Calculated properties

Task: estimate the r2SCAN+rVV10 result for the etch step (*Si)SiH3 → *SiH + SiH2(g) (SiH2 leaving; once the site has reacted with 2 H2) on (100)-oriented Si0.5Ge0.5 with a 2×1 surface whose dimer atoms each carry one H (at the Si initially bonded to H at 1.48, 1.49 and 1.49 Å and to Si at 2.35 Å, breaking its 1.48 Å and 2.35 Å bonds, 1.22 nm² cell) (remark: may include the relief of strain in an etched pit; one random arrangement of the alloy).
Answer: length of the new Si-H bond in the product 1.48 Å